DFT results

crystal & symmetry & case & functional & computed band gap [eV] \\
\hline
TlHClBr & Cm & (010) surface, 7.5 Å film & HLE17 & 4.32 \\
rhombohedral SnGe$_{4}$Se$_{4}$Te (11$\bar{2}$0) surface & R3m, no. 160 & 8.0 Å film & HSE06 & 1.29 \\